First-principles data

Q: What does r²SCAN give for ScGaS$_{3}$ in No. 62?
A: The bulk over shear modulus is 1.78, the longitudinal sound speed is 4.63 km/s, the transverse sound speed is 2.63 km/s, the mean sound speed is 2.92 km/s, the Debye temperature is 305 K and the minimum lattice thermal conductivity is 0.68 W/(m K).

Task: estimate the r²SCAN result for Mg$_{6}$IrGa$_{2}$ in No. 189 (remark: metallic, and in good metals electrons carry most of the heat).
Answer: bulk over shear modulus 1.56, longitudinal sound speed 4.91 km/s, transverse sound speed 2.89 km/s, mean sound speed 3.20 km/s, Debye temperature 359 K and minimum lattice thermal conductivity 0.84 W/(m K)

Task: estimate the r²SCAN result for Ca3Be2TiSi2As6O20 in P-3c1.
Answer: bulk over shear modulus 1.68, longitudinal sound speed 5.69 km/s, transverse sound speed 3.28 km/s, mean sound speed 3.64 km/s, Debye temperature 455 K and minimum lattice thermal conductivity 1.2 W/(m K)

Task: estimate the r²SCAN result for BaHfN$_{2}$ in No. 122.
Answer: bulk over shear modulus 2.77, longitudinal sound speed 4.22 km/s, transverse sound speed 2.08 km/s, mean sound speed 2.34 km/s, Debye temperature 260 K and minimum lattice thermal conductivity 0.65 W/(m K)

Task: estimate the r2SCAN+rVV10 result for C$_{14}$H$_{9}$CuN$_{6}$S in No. 2.
Answer: bulk over shear modulus 2.47, longitudinal sound speed 3.86 km/s, transverse sound speed 1.98 km/s, mean sound speed 2.22 km/s, Debye temperature 302 K and minimum lattice thermal conductivity 0.91 W/(m K)

Task: estimate the r2SCAN+rVV10 result for SnSbSe$_{3}$ in No. 11 (remark: metallic, and in good metals electrons carry most of the heat).
Answer: bulk over shear modulus 3.15, longitudinal sound speed 2.99 km/s, transverse sound speed 1.41 km/s, mean sound speed 1.59 km/s, Debye temperature 158 K and minimum lattice thermal conductivity 0.36 W/(m K)

Task: estimate the r²SCAN result for ZrTi$_{2}$Co in No. 63 (remark: metallic, and in good metals electrons carry most of the heat).
Answer: bulk over shear modulus 3.08, longitudinal sound speed 5.44 km/s, transverse sound speed 2.59 km/s, mean sound speed 2.92 km/s, Debye temperature 339 K and minimum lattice thermal conductivity 0.90 W/(m K)

Task: estimate the r²SCAN result for Ga2Ge2O7 in C2/m.
Answer: bulk over shear modulus 3.14, longitudinal sound speed 6.84 km/s, transverse sound speed 3.23 km/s, mean sound speed 3.64 km/s, Debye temperature 484 K and minimum lattice thermal conductivity 1.5 W/(m K)

Q: What does r2SCAN+rVV10 give for KBiGeS$_{4}$ in No. 14?
A: The bulk over shear modulus is 1.47, the longitudinal sound speed is 3.23 km/s, the transverse sound speed is 1.93 km/s, the mean sound speed is 2.13 km/s, the Debye temperature is 215 K and the minimum lattice thermal conductivity is 0.45 W/(m K).

Task: estimate the r2SCAN+rVV10 result for C14H13N3OS in P-1.
Answer: bulk over shear modulus 2.81, longitudinal sound speed 3.56 km/s, transverse sound speed 1.75 km/s, mean sound speed 1.96 km/s, Debye temperature 274 K and minimum lattice thermal conductivity 0.86 W/(m K)

Task: estimate the r²SCAN result for Mg$_{4}$Pd$_{3}$ in No. 148 (remark: metallic, and in good metals electrons carry most of the heat).
Answer: bulk over shear modulus 2.77, longitudinal sound speed 4.71 km/s, transverse sound speed 2.32 km/s, mean sound speed 2.61 km/s, Debye temperature 306 K and minimum lattice thermal conductivity 0.81 W/(m K)

Q: What does r²SCAN give for Ba$_{2}$Sr$_{3}$Ca$_{2}$ in No. 12 (remark: metallic, and in good metals electrons carry most of the heat)?
A: The bulk over shear modulus is 1.63, the longitudinal sound speed is 2.85 km/s, the transverse sound speed is 1.66 km/s, the mean sound speed is 1.84 km/s, the Debye temperature is 144 K and the minimum lattice thermal conductivity is 0.24 W/(m K).

Q: What does r²SCAN give for La$_{2}$MgAl in No. 225 (remark: metallic, and in good metals electrons carry most of the heat)?
A: The bulk over shear modulus is 1.60, the longitudinal sound speed is 4.05 km/s, the transverse sound speed is 2.36 km/s, the mean sound speed is 2.62 km/s, the Debye temperature is 253 K and the minimum lattice thermal conductivity is 0.51 W/(m K).

Q: What does r2SCAN+rVV10 give for MnNbS$_{4}$ in No. 10 (remark: metallic, and in good metals electrons carry most of the heat)?
A: The bulk over shear modulus is 1.82, the longitudinal sound speed is 3.96 km/s, the transverse sound speed is 2.23 km/s, the mean sound speed is 2.48 km/s, the Debye temperature is 273 K and the minimum lattice thermal conductivity is 0.64 W/(m K).

Task: estimate the r²SCAN result for Sc$_{3}$AuC$_{2}$ in No. 194.
Answer: bulk over shear modulus 1.90, longitudinal sound speed 5.53 km/s, transverse sound speed 3.07 km/s, mean sound speed 3.42 km/s, Debye temperature 408 K and minimum lattice thermal conductivity 1.0 W/(m K)

Q: What does r²SCAN give for EuF$_{3}$ in No. 62?
A: The bulk over shear modulus is 2.30, the longitudinal sound speed is 5.30 km/s, the transverse sound speed is 2.78 km/s, the mean sound speed is 3.11 km/s, the Debye temperature is 397 K and the minimum lattice thermal conductivity is 1.1 W/(m K).
As measured, it has a Debye temperature of 283 K (from temperature dependence of Mössbauer spectral area, 10 to 295 K, 151Eu Mössbauer spectroscopy).